## PtZr2Si2 (space group No. 127), Ir_Pt center, substituted fraction x = 1/6
DFT-r2SCAN results
substitution energy: -0.13 eV

## ZrHf2S4Se2 (space group No. 156), Te_Se center (next to 3 Hf), substituted fraction x = 1/8
SOGGA results
remark: doubtful: it includes the strain energy of another functional's geometry
substitution energy: 0.86 eV

## B5N3As2 (space group No. 8), Sb_As center (site 1 of 2), substituted fraction x = 1/6
DFT-HSE06 results
remark: doubtful: it includes the strain energy of another functional's geometry
substitution energy: 3.28 eV

## Li2TaNbO6 (space group Pmm2), F substituting for O (next to 1 Nb), 1 in 18
DFT-r2SCAN results
substitution energy: -0.42 eV

## Co3U (space group No. 12), Fe_Co center (site 1 of 3), substituted fraction x = 1/27
r2SCAN+rVV10 results
substitution energy: 0.53 eV

## AlAgSe2O8 (space group No. 12), Zn_Al center, substituted fraction x = 1/4
DFT-r2SCAN results
substitution energy: 5.21 eV

## Zr3Ti3SiAs2 (space group P31m), Bi substituting for As, 1 in 6
DFT-HSE06 results
substitution energy: 2.47 eV

## Zn9Ru2La3 (space group No. 12), Sr_La center (17-fold site), substituted fraction x = 1/6
DFT-r2SCAN results
substitution energy: 0.94 eV

## BiPbO2Cl (space group No. 11), Ge_Bi center, substituted fraction x = 1/8
r2SCAN+rVV10 results
substitution energy: 0.88 eV

## Ir2TaTi5 (space group No. 115), Ru_Ir center, substituted fraction x = 1/8
AM05 results
remark: doubtful: it includes the strain energy of another functional's geometry
substitution energy: 1.25 eV

## V2CuAl (space group P4/mmm), Ag substituting for Cu, 1 in 8
DFT-r2SCAN results
substitution energy: 0.91 eV

## rhombohedral perovskite potassium niobate, Sc_Nb center, substituted fraction x = 1/7
r2SCAN-L results
remark: doubtful: it includes the strain energy of another functional's geometry
substitution energy: 2.50 eV

## Pb2IrLiO6 (space group No. 146), Ga_Pb center (site 2 of 2), substituted fraction x = 1/8
DFT-HSE06 results
substitution energy: -1.45 eV

## epsilon-molybdenum trioxide, Co_Mo center, substituted fraction x = 1/8
r2SCAN+rVV10 results
substitution energy: 7.47 eV

## Sr2AuIn6 (space group P-3m1), Ag substituting for In, 1 in 36
DFT-r2SCAN results
remark: doubtful: the k-mesh, or the interpolation on it, may be too coarse
substitution energy: 0.41 eV

## CuAl2-type Ta2Ni (space group I4/mcm), Ge substituting for Ni, 1 in 8
PET-OMat-S (machine-learned potential) results
substitution energy: -0.25 eV

## ZnCdMg2O4 (space group No. 156), P_O center (next to 1 Cd and 3 Zn), substituted fraction x = 1/16
DFT-PBEsol results
substitution energy: 3.88 eV

## Ga2Zn3CdAg2S8 (space group No. 1), Te_S center (site 2 of 8), substituted fraction x = 1/16
DFT-PBEsol results
substitution energy: 1.01 eV

## Mo4W3Ta2 (space group No. 164), vanadium atom occupying a Mo lattice site (next to 1 Mo, 3 Ta and 4 W), substituted fraction x = 1/16
PET-OMat-S (machine-learned potential) results
substitution energy: 0.00 eV

## PtS (space group P42/mmc), Ca substituting for Pt, 1 in 16
mBEEF results
remark: doubtful: it includes the strain energy of another functional's geometry
substitution energy: -2.32 eV

## Si5CGe4 (space group No. 1), Sb_Ge center (site 4 of 4), substituted fraction x = 1/12
rMS-RPBEl results
remark: doubtful: it includes the strain energy of another functional's geometry
substitution energy: 1.08 eV

## alpha′-InAg3 (space group No. 221), Nb_Ag center, substituted fraction x = 1/24
DFT-PBEsol results
remark: doubtful
substitution energy: 0.97 eV

## Sr2MgAg (space group Fm-3m), La substituting for Sr, 1 in 16
rMS-RPBEl results
substitution energy: -0.17 eV

## Ti6Ir7Al16 (space group Fm-3m), Hg substituting for Al (13-fold site), 1 in 16
DFT-PBEsol results
substitution energy: 2.04 eV

## InPt7 (space group No. 225), Sn_In center, substituted fraction x = 1/4
DFT-r2SCAN results
remark: doubtful
substitution energy: 0.30 eV

## In3GaAsSb3 (space group R3m), Cd substituting for In (next to 3 As and 1 Sb), 1 in 12
DFT (LDA) results
remark: doubtful: it includes the strain energy of another functional's geometry
substitution energy: 0.40 eV

## Cu2Al3 (space group P-3m1), Ga substituting for Cu, 1 in 12
PET-MAD-S 1.6 (machine-learned potential) results
substitution energy: 1.51 eV

## Sc2Pd2Sn (space group P4/mbm), Pb substituting for Sn, 1 in 6
PET-OMat-S (machine-learned potential) results
substitution energy: 0.54 eV

## Zn5Mg2O7 (space group No. 12), Al_Zn center (site 1 of 3), substituted fraction x = 1/15
DFT-HSE06 results
remark: doubtful: it includes the strain energy of another functional's geometry
substitution energy: -1.67 eV

## FeCr3Nb2 (space group No. 166), Sc_Nb center, substituted fraction x = 1/8
DFT-r2SCAN results
substitution energy: 0.43 eV

## As3Se2 (space group No. 166), Pb_As center (3-fold site), substituted fraction x = 1/21
DFT (LDA) results
remark: doubtful: it includes the strain energy of another functional's geometry
substitution energy: -0.28 eV

## β-silver aluminate, H_O center (2-fold site), substituted fraction x = 1/16
DFT-PBEsol results
substitution energy: 4.40 eV